DFT results

ωB97M-V/SMD//B3LYP-D4 run on the aqueous cleavage of the In-Sb bond of InCl2(H2O)-SbH2 (a cluster model of InSb) by OH⁻, 3 further explicit waters, etchant at 1 mol/L, hydrolysis (remark: this method missed its lab check; no saddle was found, so a constrained structure stands in for it; includes the metal's uptake of water; the metal may hold too few waters) finished: electronic energy of the first transition state relative to the separated reactants (In-Sb breaks) = -4.2 kJ/mol